Calculated properties

formula, symmetry, experiment, functional, result
orthorhombic lithium perchlorate, Pnma, density = 2.43 g/cm³ (298 K), DFT (r2SCAN), ρ 2.50 g/cc; ΔE vs. competing phases 63 meV per atom; crystal binding energy relative to isolated atoms 3.02 eV per atom
CsLiHgSe2, I-4m2, -, DFT (r2SCAN), magnetization M 0.00 μ_B/atom
Lu2PbC, P63/mmc, -, DFT (r2SCAN), E_f -0.69 eV per atom
Cs2RbAg3Sb2, R-3m, -, DFT (r2SCAN), ρ 5.14 g/cc; ΔE vs. competing phases 23 meV per atom; crystal binding energy relative to isolated atoms 2.38 eV per atom
tetragonal Li2FeOSe, I4/mmm, -, DFT (r2SCAN), magnetization M 0.00 μ_B/atom
tetragonal cesium monouranate, I4/mmm, -, DFT (r2SCAN), shear modulus G 24 GPa; Young's modulus of elasticity 62 GPa
hexagonal ScCo3C2, P6/mmm, -, DFT (r2SCAN), magnetization M 0.00 μ_B/atom
hexagonal Th2AgAl3, P6/mmm, -, DFT (r2SCAN), bulk elastic modulus 84 GPa
TcMn6Ir6, P4/mmm, -, DFT (r2SCAN), highest magnetic moment on any atom 3.62 μB; saturation magnetisation μ_0M_s 0.00 T; unsigned degree of spin polarisation at EF 0.0 %; energy by which FM order is favored over the best competing order -370 meV per magnetic atom
Fe3CrO6, Pna21, -, r2SCAN+U, theoretical minimum direct band gap 2.13 eV
tetragonal Be4As2Te, I-4m2, -, r2SCAN+rVV10, volume 16.8 Å^3/atom
tetragonal Cs2ScInBr6, I4/m, -, r2SCAN+rVV10, volume 36.9 Å^3/atom
rhombohedral NaUN2, R-3m, -, hybrid DFT (HSE06), magnetization M 0.00 μ_B/atom
tetragonal Cr(SO4)Cl, P4/nmm, -, DFT (r2SCAN), volume 13.3 Å^3/atom
TlPbCl3, Cmcm, -, hybrid DFT (HSE06), theoretical energy band gap 3.61 eV
orthorhombic MgAlPS, Pca2_1, -, hybrid DFT (HSE06), theoretical minimum direct band gap 3.90 eV